Q: What does DFT-r2SCAN give for monoclinic LaS$_{2}$?
A: The average partial charge on lanthanum by Bader partitioning is 1.92 e and the average partial charge on sulfur by Bader partitioning is -0.96 e.

Task: estimate the r2SCAN+U result for F5 K2 Ti1 (Pnma).
Answer: average partial charge on potassium by Bader partitioning 0.90 e, average partial charge on titanium by Bader partitioning 2.19 e and average partial charge on fluorine by Bader partitioning -0.80 e

Q: What does r2SCAN+rVV10 give for ordered Cs$_{0.375}$Rb$_{0.625}$H (R-3m)?
A: The average partial charge on cesium by Bader partitioning is 0.75 e, the average partial charge on rubidium by Bader partitioning is 0.78 e and the average partial charge on hydrogen by Bader partitioning is -0.77 e.

Task: estimate the r2SCAN+U result for Ni2 O8 P2 Sr1 (P-1).
Answer: average partial charge on strontium by Bader partitioning 1.71 e, average partial charge on nickel by Bader partitioning 1.39 e, average partial charge on phosphorus by Bader partitioning 3.86 e and average partial charge on oxygen by Bader partitioning -1.53 e

Task: estimate the DFT-r2SCAN result for Ag6 Mg5 Ni1 (Immm).
Answer: average partial charge on magnesium by Bader partitioning 1.56 e, average partial charge on nickel by Bader partitioning -0.10 e and average partial charge on silver by Bader partitioning -1.28 e

Q: What does r2SCAN+rVV10 give for C18H12Cl2MnN6 (P-1)?
A: The average partial charge on manganese by Bader partitioning is 1.43 e, the average partial charge on carbon by Bader partitioning is 0.37 e, the average partial charge on nitrogen by Bader partitioning is -1.31 e, the average partial charge on hydrogen by Bader partitioning is 0.10 e and the average partial charge on chlorine by Bader partitioning is -0.75 e.

Q: What does DFT-r2SCAN give for Mn1 N1 Zn1 (R3m)?
A: The average partial charge on zinc by Bader partitioning is 0.19 e, the average partial charge on manganese by Bader partitioning is 1.12 e and the average partial charge on nitrogen by Bader partitioning is -1.30 e.

Task: estimate the DFT-r2SCAN result for Sr3(BO3)2 (Pnnm).
Answer: average partial charge on strontium by Bader partitioning 1.64 e, average partial charge on boron by Bader partitioning 2.39 e and average partial charge on oxygen by Bader partitioning -1.62 e

Task: estimate the r2SCAN+rVV10 result for C$_{2}$H$_{8}$ONI (P-1).
Answer: average partial charge on carbon by Bader partitioning 0.39 e, average partial charge on hydrogen by Bader partitioning 0.28 e, average partial charge on oxygen by Bader partitioning -1.18 e, average partial charge on nitrogen by Bader partitioning -1.15 e and average partial charge on iodine by Bader partitioning -0.71 e

Task: estimate the DFT-r2SCAN result for κ-Zr$_{9}$Mo$_{4}$O$_{3}$.
Answer: average partial charge on zirconium by Bader partitioning 1.03 e, average partial charge on molybdenum by Bader partitioning -1.19 e and average partial charge on oxygen by Bader partitioning -1.49 e

Q: What does DFT-r2SCAN give for Ag2 As1 Cu1 O4 (P1)?
A: The average partial charge on silver by Bader partitioning is 0.58 e, the average partial charge on copper by Bader partitioning is 0.83 e, the average partial charge on arsenic by Bader partitioning is 2.75 e and the average partial charge on oxygen by Bader partitioning is -1.19 e.

Q: What does DFT-r2SCAN give for Er1 Fe6 Ge6 (P6/mmm)?
A: The average partial charge on erbium by Bader partitioning is 1.51 e, the average partial charge on iron by Bader partitioning is 0.15 e and the average partial charge on germanium by Bader partitioning is -0.40 e.

Q: What does DFT-r2SCAN give for Ga1 Ir1 (C2/m)?
A: The average partial charge on iridium by Bader partitioning is -0.85 e and the average partial charge on gallium by Bader partitioning is 0.85 e.

Q: What does DFT-r2SCAN give for YMnPd6 (P4/mmm)?
A: The average partial charge on yttrium by Bader partitioning is 1.74 e, the average partial charge on manganese by Bader partitioning is 0.97 e and the average partial charge on palladium by Bader partitioning is -0.45 e.

Task: estimate the DFT-r2SCAN result for Ba3 In1 Ir1 O9 Ru1 (P6$_{3}$mc).
Answer: average partial charge on barium by Bader partitioning 1.61 e, average partial charge on indium by Bader partitioning 2.03 e, average partial charge on ruthenium by Bader partitioning 1.96 e, average partial charge on iridium by Bader partitioning 1.75 e and average partial charge on oxygen by Bader partitioning -1.18 e

Q: What does DFT-r2SCAN give for Ag2 Al1 Zr2 (Cmmm)?
A: The average partial charge on zirconium by Bader partitioning is 0.89 e, the average partial charge on silver by Bader partitioning is -0.50 e and the average partial charge on aluminum by Bader partitioning is -0.78 e.

Task: estimate the DFT-r2SCAN result for Pt1 Sc3 Si3 (C2/m).
Answer: average partial charge on scandium by Bader partitioning 1.53 e, average partial charge on platinum by Bader partitioning -1.95 e and average partial charge on silicon by Bader partitioning -0.88 e

Q: What does r2SCAN+rVV10 give for Cu1 Rb1 Te3 V1 (P2$_{1}$/m)?
A: The average partial charge on rubidium by Bader partitioning is 0.78 e, the average partial charge on copper by Bader partitioning is 0.18 e, the average partial charge on vanadium by Bader partitioning is 1.20 e and the average partial charge on tellurium by Bader partitioning is -0.72 e.

Q: What does DFT-r2SCAN give for Ge1 Sm1 Ti1 (P4/nmm)?
A: The average partial charge on samarium by Bader partitioning is 1.27 e, the average partial charge on titanium by Bader partitioning is 0.85 e and the average partial charge on germanium by Bader partitioning is -2.12 e.

Q: What does DFT-r2SCAN give for Al8 Au4 Ga1 Sr1 (P4mm)?
A: The average partial charge on strontium by Bader partitioning is 1.38 e, the average partial charge on gold by Bader partitioning is -3.40 e, the average partial charge on gallium by Bader partitioning is -1.51 e and the average partial charge on aluminum by Bader partitioning is 1.71 e.

Task: estimate the DFT-r2SCAN result for K2 O11 Ta4 (R-3c).
Answer: average partial charge on potassium by Bader partitioning 0.86 e, average partial charge on tantalum by Bader partitioning 3.05 e and average partial charge on oxygen by Bader partitioning -1.27 e

Task: estimate the DFT-r2SCAN result for Al1 Au2 Mg1 Sc2 Zn2 (P-4m2).
Answer: average partial charge on scandium by Bader partitioning 1.54 e, average partial charge on magnesium by Bader partitioning 1.57 e, average partial charge on gold by Bader partitioning -2.15 e, average partial charge on zinc by Bader partitioning -0.74 e and average partial charge on aluminum by Bader partitioning 1.13 e

Q: What does DFT-r2SCAN give for Ag1 Ga1 Ni2 (P4/mmm)?
A: The average partial charge on nickel by Bader partitioning is -0.09 e, the average partial charge on silver by Bader partitioning is -0.24 e and the average partial charge on gallium by Bader partitioning is 0.42 e.

Q: What does DFT-r2SCAN give for Ca3 Ir1 N3 (Cmcm)?
A: The average partial charge on calcium by Bader partitioning is 1.43 e, the average partial charge on iridium by Bader partitioning is 0.28 e and the average partial charge on nitrogen by Bader partitioning is -1.53 e.

Q: What does DFT-r2SCAN give for Zr3ZnS (Cmcm)?
A: The average partial charge on zirconium by Bader partitioning is 1.16 e, the average partial charge on zinc by Bader partitioning is -1.65 e and the average partial charge on sulfur by Bader partitioning is -1.83 e.

Q: What does DFT-r2SCAN give for Y20Sn12C (P2/m)?
A: The average partial charge on yttrium by Bader partitioning is 1.45 e, the average partial charge on tin by Bader partitioning is -2.19 e and the average partial charge on carbon by Bader partitioning is -2.55 e.

Q: What does DFT-r2SCAN give for Bi1 Ga1 Rh2 S6 (P2$_{1}$/m)?
A: The average partial charge on bismuth by Bader partitioning is 1.32 e, the average partial charge on gallium by Bader partitioning is 1.29 e, the average partial charge on rhodium by Bader partitioning is 0.62 e and the average partial charge on sulfur by Bader partitioning is -0.64 e.

Task: estimate the DFT-r2SCAN result for Cu2 Ge1 Si1 Y1 (I4mm).
Answer: average partial charge on yttrium by Bader partitioning 1.71 e, average partial charge on copper by Bader partitioning -0.25 e, average partial charge on germanium by Bader partitioning -0.81 e and average partial charge on silicon by Bader partitioning -0.39 e

Task: estimate the r2SCAN+rVV10 result for Ba1 Na1 Nb1 S4 (P2$_{1}$/c).
Answer: average partial charge on sodium by Bader partitioning 0.88 e, average partial charge on barium by Bader partitioning 1.51 e, average partial charge on niobium by Bader partitioning 1.93 e and average partial charge on sulfur by Bader partitioning -1.08 e

Task: estimate the DFT-r2SCAN result for Ce2 Li3 Sc1 Se6 (C2/m).
Answer: average partial charge on lithium by Bader partitioning 0.91 e, average partial charge on cerium by Bader partitioning 1.79 e, average partial charge on scandium by Bader partitioning 1.82 e and average partial charge on selenium by Bader partitioning -1.36 e

Q: What does r2SCAN+rVV10 give for Ag1 K3 Np2 Se6 (C2/m)?
A: The average partial charge on potassium by Bader partitioning is 0.79 e, the average partial charge on silver by Bader partitioning is 0.42 e, the average partial charge on neptunium by Bader partitioning is 1.93 e and the average partial charge on selenium by Bader partitioning is -1.11 e.

Task: estimate the DFT-r2SCAN result for As4 Ca8 H2 O1 (I4/mmm).
Answer: average partial charge on calcium by Bader partitioning 1.42 e, average partial charge on hydrogen by Bader partitioning -0.78 e, average partial charge on arsenic by Bader partitioning -2.07 e and average partial charge on oxygen by Bader partitioning -1.53 e